First-principles data

When MnNi3TeSe3 in R3m is calculated with MACE-MPA-0 (machine-learned potential), the bulk modulus B_0 is 38 GPa.